ordered PbS0.2Se0.6Te0.2 (space group R3m) by LDA -> formation energy -0.50 eV/atom